[DFT-r2SCAN] orthorhombic CoPt4Cu2 (Cmmm, #65): Co 3d PDOS at EF (states/eV/Co atom) = 1.01, Pt 5d PDOS at EF (states/eV/Pt atom) = 0.66, Cu 3d PDOS at EF (states/eV/Cu atom) = 0.24
[DFT-r2SCAN] tetragonal CaMg2Au4 (I4/mmm, #139): Ca 3d PDOS at EF (states/eV/Ca atom) = 0.28, Au 5d PDOS at EF (states/eV/Au atom) = 0.036